Within PBEsol ΔSCF on r2SCAN+rVV10 geometries, a Br atom (bonded to 3 Ru of the surface; one of 3 alike) of reacted SiBr4 (split into BrSi (on Ru) and 3 × Br (on Ru)) on uncovered (0001) face of ruthenium (coverage 0.99 per nm²) (remark: not checked against measurements; other products may be lower) is found to have a core-level Br 3d5/2 binding-energy shift (relative to Br bonded to Si in gaseous SiBr4, after adding the adsorbate-free surface's work function) of -1.98 eV.

A Br atom (bonded to 2 Ru of the surface) of reacted TiBr4 (split into Br3Ti (on Al and Ru) and Br (on Ru)) on clean (110)-oriented RuAl surface (coverage 1.00 per nm²) was studied in r2SCAN ΔSCF on r2SCAN+rVV10 geometries (remark: not checked against measurements; other products may be lower), where its core-level Br 3d5/2 binding-energy shift (relative to Br bonded to Ti in gaseous TiBr4, after adding the adsorbate-free surface's work function) equals -2.39 eV, its initial-state part of the Br 3d5/2 shift (relative to Br bonded to Ti in gaseous TiBr4, after adding the adsorbate-free surface's work function) equals 0.16 eV and its final-state (screening) part of the Br 3d5/2 shift (relative to Br bonded to Ti in gaseous TiBr4, after adding the adsorbate-free surface's work function) equals -2.55 eV.

A Br atom (in Br3Hf; bonded to Hf; accepting an H bond from N; one of 3 alike) of the adsorbed product of the step N-H* + HfBr4 → N-HfBr3* + HBr on β-Si$_{3}$N$_{4}$(0001) surface with 6.0 NH$_{2}$ and 6.0 NH groups per nm² (coverage 0.67 per nm²) was studied in PBEsol ΔSCF on r2SCAN+rVV10 geometries (remark: not checked against measurements; the product may have lower forms), where its core-level Br 3d5/2 binding-energy shift (relative to Br bonded to Hf in gaseous HfBr4) equals -4.07 eV.

A Br atom (bonded to Ti, and to 2 Cu of the surface; one of 2 alike) of intact adsorbed TiBr4 on bare Cu(111) (coverage 1.14 per nm²) was studied in r2SCAN ΔSCF on r2SCAN+rVV10 geometries (remark: not checked against measurements), where its core-level Br 3d5/2 binding-energy shift (relative to Br bonded to Ti in gaseous TiBr4, after adding the adsorbate-free surface's work function) equals -2.15 eV, its initial-state part of the Br 3d5/2 shift (relative to Br bonded to Ti in gaseous TiBr4, after adding the adsorbate-free surface's work function) equals 0.23 eV and its final-state (screening) part of the Br 3d5/2 shift (relative to Br bonded to Ti in gaseous TiBr4, after adding the adsorbate-free surface's work function) equals -2.38 eV.

Within r2SCAN ΔSCF on r2SCAN+rVV10 geometries, a Br atom (bonded to Al of the surface) of reacted HBr (split into Br (on Al) and H (on O)) on bare alpha-Al$_{2}$O$_{3}$ (0001) (coverage 0.73 per nm²) (remark: not checked against measurements; other products may be lower) is found to have a core-level Br 3d5/2 binding-energy shift (relative to Br bonded to H in gaseous HBr) of -3.44 eV, an initial-state part of the Br 3d5/2 shift (relative to Br bonded to H in gaseous HBr) of -1.87 eV and a final-state (screening) part of the Br 3d5/2 shift (relative to Br bonded to H in gaseous HBr) of -1.57 eV.

Within r2SCAN ΔSCF on r2SCAN+rVV10 geometries, a Br atom (in Br3Hf; bonded to Hf, and to Hf of the surface; one of 2 alike) of reacted HfBr4 (split into Br3Hf (on Hf and O) and Br (on Hf)) on hydroxylated monoclinic HfO2(-111), with 2.3 terminal OH and 2.3 bridging OH per nm² (coverage 0.76 per nm²) (remark: not checked against measurements; other products may be lower) is found to have a core-level Br 3d5/2 binding-energy shift (relative to Br bonded to Hf in gaseous HfBr4) of -1.99 eV, an initial-state part of the Br 3d5/2 shift (relative to Br bonded to Hf in gaseous HfBr4) of -0.83 eV and a final-state (screening) part of the Br 3d5/2 shift (relative to Br bonded to Hf in gaseous HfBr4) of -1.16 eV.

A Br atom (in HBr; bonded to H; accepting an H bond from O) of reacted HBr (split into Br (with no bond to the surface) and H (on O)) on Si(100)-(2×1):H,OH with one of each on every dimer and all OH along the same edge of the row (coverage 0.85 per nm²) was studied in HSE06 ΔSCF on r2SCAN+rVV10 geometries (remark: not checked against measurements; other products may be lower), where its core-level Br 3d5/2 binding-energy shift (relative to Br bonded to H in gaseous HBr) equals -4.59 eV.

Within PBEsol ΔSCF on r2SCAN+rVV10 geometries, a Br atom (bonded to Si of the surface) of reacted HBr (split into Br (on Si) and H (on Si)) on clean NiSi(010) (Pnma setting, b the shortest axis) (coverage 0.89 per nm²) (remark: not checked against measurements; the thin slab distorts; the surface is metastable, as it has a lower form; other products may be lower) is found to have a core-level Br 3d5/2 binding-energy shift (relative to Br bonded to H in gaseous HBr, after adding the adsorbate-free surface's work function) of -3.79 eV.